Computed values

Within DFT-PBEsol, tetragonal Pt<sub>5</sub>Ni in #123 is found to have a density of states within about 0.2 eV of the Fermi level of 1.702 states/eV per atom, a spin polarisation near the Fermi level of -7.42 % and a largest spin moment on one atom of 0.581 μB.

Within hybrid DFT (HSE06), tetragonal LaCuAl<sub>2</sub>Ga in #107 (+1.5% biaxial strain in the (001) plane) is found to have a density of states within about 0.2 eV of the Fermi level of 0.241 states/eV per atom, an energy relative to the unstrained cell of 4.360 meV/atom and a mean in-plane stress, positive in tension of 2.210 GPa.

Fe2Co in I4/mmm was studied in DFT-PBEsol, where its density of states within about 0.2 eV of the Fermi level equals 0.563 states/eV per atom, its mean Fermi velocity equals 4.365 10⁵ m/s, its spin polarisation near the Fermi level equals -44.40 % and its largest spin moment on one atom equals 2.624 μB.

Within DFT (r2SCAN), rhombohedral Ta<sub>2</sub>PtAl<sub>3</sub> in #166 (on the lattice of Ta2CoAl3) is found to have a density of states within about 0.2 eV of the Fermi level of 0.376 states/eV per atom, a Drude plasma energy (mean over directions) of 4.084 eV, a Drude plasma energy (in the basal plane) of 3.924 eV, a Drude plasma energy (along c) of 4.387 eV, a resistivity times mean free path, ρλ (mean over directions) of 15.86 10⁻¹⁶ Ω m² and a resistivity times mean free path, ρλ (in the basal plane) of 16.79 10⁻¹⁶ Ω m².